DFT results

CaPbZrTiO6 (Pm) was studied in MACE-MPA-0 (machine-learned potential) (remark: doubtful: it relaxed to a cell whose proportions differ from the given one's by over 8%), where its bulk modulus B equals 74 GPa.

Cd3ZnTe2Se2 (Cmm2) was studied in DFT (PBE), where its bulk modulus B equals 42 GPa.